When a neutral indium monovacancy (V<sub>In</sub>) in In<sub>2</sub>GaAl<sub>4</sub>P<sub>7</sub> in Imm2 (28-atom supercell) is calculated with DFT-r2SCAN (remark: doubtful: the moment doesn't fit the electron count, so bands are partly filled on this k-mesh), the net spin moment of the cell is 1.221 μB and the largest spin moment on one atom is 0.442 μB.

We ran DSH on Ba<sub>3</sub>Sc<sub>2</sub>WO<sub>9</sub> in P-3m1 and found that its calculated widest gap near the Fermi level is 4.909 eV and its calculated gap between filled and empty levels is 4.909 eV.

We ran DFT-HSE06 on B<sub>2</sub>PSb in R3m (remark: doubtful: it includes the strain energy of another functional's geometry) and found that its energy of formation is 0.08 eV per atom.

We ran DFT-HSE06 on a neutral platinum-on-silicon antisite defect (Pt<sub>Si</sub>) in PtSiSb in Pbca (24-atom supercell) and found that its calculated gap between filled and empty levels is 0.000 eV.